| compound | symmetry | case | functional | lowest zone-center optical phonon frequency (negative if imaginary) [cm⁻¹] | mean κ_lat (T = 300 K) [W/m-K] | basal-plane (⊥ c) lattice thermal conductivity at T = 300 K [W/m-K] | κ_L,c(300 K) [W/m-K] | average lattice thermal conductivity of the isotopically pure crystal at 300 K [W/m-K] |
|---|---|---|---|---|---|---|---|---|
| InGaAl2O6 | R-3 | -0.5% uniaxial strain along [0001] | GGA-PBEsol | 120.4 | 9.240 | 10.24 | 7.244 | 9.259 |